crystal  symmetry  case  functional  result
CrAuSe4  P2/m  -  mBEEF  calculated band gap 0.47 eV
K3Na2AgTe3  Amm2  -  r2SCAN+D4  me* 0.20 m0
half-Heusler HfPdSn  F-43m  +2.4% equibiaxial strain in (111), other strain components zero  DFT-PBEsol  calculated minimum direct energy gap 1.188 eV
TiCu2Al  P63/mmc  -  PBEsol+SOC  electronic DOS in a window of about ±0.2 eV centered on the Fermi energy 0.441 states/eV per atom
MgZnO2  P4/nmm  at 4.5 GPa  optB88-vdW  V/N 9.6 Å³/atom
HfPtNiIn  F-43m  -  DFT-PBEsol  V/N 16.3 Å³/atom
CeCuSeTe  R-3m  -  PBEsol+SOC  calculated band gap 0.00 eV
CsAuHgTe2  Cmme  -  MS2  calculated band gap 0.98 eV
HfMnCoRh  F-43m  -  DFT-PBEsol  Debye temperature from elastic constants 310.2 K
ZrNbGe2O8  Immm  at 5 GPa  DFT-PBEsol  V/N 10.6 Å³/atom
LuSc3In4  I4/mmm  -  r2SCAN+SOC  electronic DOS in a window of about ±0.4 eV centered on the Fermi energy 0.761 states/eV per atom; E_mix (ref. ScIn and LuIn, both P4/mmm) 5.500 meV/atom
Li2Ni4AsP3  Amm2  -  DFT-PBEsol  electronic DOS in a window of about ±0.4 eV centered on the Fermi energy 0.519 states/eV per atom; shear modulus (VRH average) 36.37 GPa; aggregate Young's modulus Y (VRH) 99.31 GPa; highest phonon frequency at q = 0 for the cell used in the calculation 468.8 cm-1; E_mix (ref. LiNi2P2 and LiNi2As2, both I4/mmm) 8.328 meV/atom; ν (Hill average) 0.365